Computed values

Calculations on neutral interstitial Se in rhombohedral Cr2Se3 (30 atoms per supercell) with GGA-PBE yield a maximum host-atom displacement Δr_max of 0.700 Å.

Calculations on a neutral Li interstitial in CdZnAl4O8 (space group F-43m) (28-atom cell) with GGA-PBE yield a maximum host-atom displacement Δr_max of 0.960 Å.